Computed values

[r2SCAN+U+rVV10] CsMnBr3 (P63/mmc), at 300 K: κ_lat (a axis) = 0.45 W/(m·K), κph ∥ b = 0.45 W/(m·K), lattice thermal conductivity along [001] = 1.5 W/(m·K)